- CsRb2At3 [P-3m1], +1% biaxial strain in the (0001) plane: PBEsol (remark: without LO-TO splitting) highest zone-center phonon 79 cm-1
- Zn₂SrP [#119]: PET-OMat-S (machine-learned potential) shear modulus (Hill average) 14.96 GPa, Young's modulus (Hill average) 40.79 GPa, elastic constant C11 76.90 GPa, elastic constant C12 46.12 GPa, elastic constant C13 27.31 GPa, elastic constant C33 92.66 GPa
- Cu₄CaP₂ [#166], (0001) plane strained biaxially by +1%: HISS volume 15.2 Å³/atom
- W3Mo3Al2 [Pmm2]: LDA (remark: doubtful: it includes the strain energy of another functional's geometry) formation energy -0.16 eV/atom
- Nb₃TaN₄ [#35]: PBEsol formation energy -1.33 eV/atom
- Rb₂Na₂SSe [#99]: PET-OMat-S (machine-learned potential) (remark: without LO-TO splitting) highest zone-center phonon 242 cm-1
- SiGe2 [Pnnm]: PET-OMat-S (machine-learned potential) (remark: without LO-TO splitting) highest zone-center phonon 284 cm-1
- Pb3HgTe4 [P4/mmm]: PET-MAD-S 1.6 (machine-learned potential) (remark: without LO-TO splitting) highest zone-center phonon 112 cm-1
- BaAuZn2 [R-3m]: PBEsol bulk modulus 52 GPa
- TaSc₂LiO₆ [#146]: MACE-MPA-0 (machine-learned potential) (remark: without LO-TO splitting) highest zone-center phonon 728 cm-1
- CuMgKSe₂ [#13]: HSE06 theoretical band gap 3.28 eV
- Mo₄S₃SeTe₄ [#156], (0001) plane strained biaxially by -0.8%: LDA theoretical band gap 0.00 eV